Crystal & Space group & Case & Functional & Lowest zone-centre optic mode frequency (negative when imaginary) [cm^-1] \\
\hline
SiS2 & No. 14 & +0.5% (100) biaxial strain & revPBE+D3(BJ) & 92.49 \\